crystal & space group & case & method & result \\
\hline
CrWCN & P3m1 & - & PBEsol & resistivity times mean free path, ρλ (in the basal plane) 9.538 10⁻¹⁶ Ω m²; resistivity times mean free path, ρλ (along c) 7.818 10⁻¹⁶ Ω m² \\
Ti2RhAl & P4/mmm & - & PBE & resistivity times mean free path, ρλ (in the basal plane) 8.066 10⁻¹⁶ Ω m²; resistivity times mean free path, ρλ (along c) 11.76 10⁻¹⁶ Ω m² \\
hcp Tl & - & P = 4.5 GPa & PBE & resistivity times mean free path, ρλ (in the basal plane) 11.33 10⁻¹⁶ Ω m²; resistivity times mean free path, ρλ (along c) 8.014 10⁻¹⁶ Ω m² \\
Pt₃Cu & P6̄m2 & lattice fixed to that of Co₃Cu & PBEsol & resistivity times mean free path, ρλ (in the basal plane) 4.178 10⁻¹⁶ Ω m²; resistivity times mean free path, ρλ (along c) 5.920 10⁻¹⁶ Ω m² \\
NbRh & P4/mmm & - & AM05 & resistivity times mean free path, ρλ (in the basal plane) 5.685 10⁻¹⁶ Ω m²; resistivity times mean free path, ρλ (along c) 5.506 10⁻¹⁶ Ω m² \\
hcp Cd & - & P = 8 GPa & PBEsol & resistivity times mean free path, ρλ (in the basal plane) 13.24 10⁻¹⁶ Ω m²; resistivity times mean free path, ρλ (along c) 9.500 10⁻¹⁶ Ω m² \\
BiI₂ & I4/mmm & - & vdW-DF-cx & resistivity times mean free path, ρλ (in the basal plane) 15.43 10⁻¹⁶ Ω m²; resistivity times mean free path, ρλ (along c) 27.12 10⁻¹⁶ Ω m² \\
L1₀-ordered AuAg & - & - & vdW-DF-C09 & resistivity times mean free path, ρλ (in the basal plane) 8.721 10⁻¹⁶ Ω m²; resistivity times mean free path, ρλ (along c) 9.884 10⁻¹⁶ Ω m²; Poisson's ratio (Hill average) 0.385; longitudinal speed of sound in a polycrystal 3.563 km/s; transverse speed of sound in a polycrystal 1.539 km/s; elastic Debye temperature 201.1 K \\
AlCu & P4/nmm & on the lattice of NiCu & PBE & resistivity times mean free path, ρλ (in the basal plane) 6.004 10⁻¹⁶ Ω m²; resistivity times mean free path, ρλ (along c) 9.901 10⁻¹⁶ Ω m² \\
BaRu₂ & P6/mmm & - & PBE & resistivity times mean free path, ρλ (in the basal plane) 11.49 10⁻¹⁶ Ω m²; resistivity times mean free path, ρλ (along c) 24.85 10⁻¹⁶ Ω m² \\
TiNbC2 & P4/mmm & - & PBE & resistivity times mean free path, ρλ (in the basal plane) 9.784 10⁻¹⁶ Ω m²; resistivity times mean free path, ρλ (along c) 9.344 10⁻¹⁶ Ω m² \\
hexagonal close-packed Y & - & - & PBEsol & resistivity times mean free path, ρλ (in the basal plane) 13.90 10⁻¹⁶ Ω m²; resistivity times mean free path, ρλ (along c) 6.179 10⁻¹⁶ Ω m² \\